Q: What does DFT (PBEsol) give for TaNbAsP [Pmm2] (remark: without LO-TO splitting)?
A: The top zone-centre optical mode is 384 cm^-1.

Task: estimate the DFT (PBEsol) result for O8Si2TiZr [C222] (remark: without LO-TO splitting).
Answer: top zone-centre optical mode 881 cm^-1

Task: estimate the N12 result for Ac2CdO4 [I4/mmm] (remark: without LO-TO splitting).
Answer: top zone-centre optical mode 655 cm^-1

Task: estimate the r2SCAN+rVV10 result for Br3ClORbV [P1] (remark: without LO-TO splitting).
Answer: top zone-centre optical mode 1024 cm^-1

Q: What does DFT (PBEsol) give for In6P5As [P-4m2] (remark: without LO-TO splitting)?
A: The top zone-centre optical mode is 326 cm^-1.

Task: estimate the SOGGA result for PtRb2Se2 [Immm] (+2.4% (100) biaxial strain) (remark: without LO-TO splitting).
Answer: top zone-centre optical mode 224 cm^-1

Task: estimate the DFT (PBEsol) result for BaCa3Ge8 [R32] (remark: without LO-TO splitting).
Answer: top zone-centre optical mode 251 cm^-1

Q: What does hybrid DFT (HSE06) give for AsCs2F6Rb [Fm-3m] ([110] axis strained uniaxially by +0.8%) (remark: without LO-TO splitting)?
A: The top zone-centre optical mode is 478 cm^-1.

Q: What does DFT (r2SCAN) give for Ag2Al2Mg [C2/m] (+3.6% (001) biaxial strain, out-of-plane dimension fixed) (remark: without LO-TO splitting)?
A: The top zone-centre optical mode is 284 cm^-1.

Q: What does hybrid DFT (HSE06) give for CSiW2 [Imm2] (remark: without LO-TO splitting)?
A: The top zone-centre optical mode is 531 cm^-1.

Q: What does rVV10 give for S3Se3SiSn2 [P3m1] (lattice parameters set to Sn2GeS3Se3 values) (remark: without LO-TO splitting)?
A: The top zone-centre optical mode is 410 cm^-1.

Q: What does MACE-MPA-0+D3(BJ) (machine-learned potential) give for TeAsBr [P63mc] (on the lattice of TeAsCl) (remark: without LO-TO splitting)?
A: The top zone-centre optical mode is 239 cm^-1.

Task: estimate the DFT (r2SCAN) result for AlCo4Ti [F-43m] (remark: doubtful; without LO-TO splitting).
Answer: top zone-centre optical mode 393 cm^-1

Task: estimate the PBEsol+U result for AgCuGa2O4 [P-6m2] (at 3 gigapascals) (remark: without LO-TO splitting).
Answer: top zone-centre optical mode 734 cm^-1

Task: estimate the DFT (LDA) result for AlF6Sr [Fm-3m] (remark: without LO-TO splitting).
Answer: top zone-centre optical mode 635 cm^-1

Q: What does DFT (PBEsol) give for lithium zinc arsenide [P6_3/mmc] (remark: without LO-TO splitting)?
A: The top zone-centre optical mode is 311 cm^-1.